crystal & space group & system & theory & calculated minimum direct energy gap [eV] \\
\hline
MgHg2Zn2Se5 & #119 & (100) face, film thickness 6.2 Å & GGA-PBEsol & 1.174 \\